DFT results

According to PET-OMat-S (machine-learned potential), ScAl2 [Fd-3m] (on the lattice of YAl2) has a VRH shear modulus G of 49.07 GPa, an E_VRH of 114.8 GPa, an elastic tensor component C11 of 128.2 GPa, an elastic tensor component C12 of 22.64 GPa and an elastic tensor component C44 of 46.75 GPa.
At the rev-vdW-DF2 level, Ni3O4 [Fd-3m] (at 8 GPa) shows an average DOS within approximately ±0.4 eV of the Fermi level of 0.504 states/eV per atom and a largest local magnetic moment (spin contribution) of 0.899 μ_B.